Computed values

According to BLYP, cubic BaFeO3 (space group Pm-3m) has a mean density of states in a window of roughly ±0.2 eV centred on EF of 0.229 states/eV per atom, a spin polarization P close to the Fermi level of -21.17 % and a maximum local spin moment of 2.726 μB.
At the DFT-PBEsol level, ZnCrF6 (space group R-3) (on the lattice of ZnPtF6) shows a mean density of states in a window of roughly ±0.2 eV centred on EF of 0.844 states/eV per atom, a spin polarization P close to the Fermi level of 100 % and a maximum local spin moment of 1.879 μB.